According to DFT-r2SCAN, Nb2V4Ga3N3 in C2/c has a per-atom electron population of the occupied Nb(4d) states of 3.9, a Nb 4d-band center vs. EF (occupied states) of -3.21 eV, a per-atom electron population of the occupied V(3d) states of 3.8, a V 3d-band center vs. EF (occupied states) of -2.58 eV, a per-atom electron population of the occupied Ga(4s) states of 1.0 and a Ga 4s-band center vs. EF (occupied states) of -7.52 eV.

According to DFT-r2SCAN, CaRuAl4 in Pmma has a shear modulus μ of 49.0 GPa, an E-modulus of 122 GPa, a Poisson's ratio ν of 0.24, a ρ of 3.70 g/cm³, an inverse volume compressibility of 78.9 GPa and a universal elastic anisotropy (AU) of 0.52.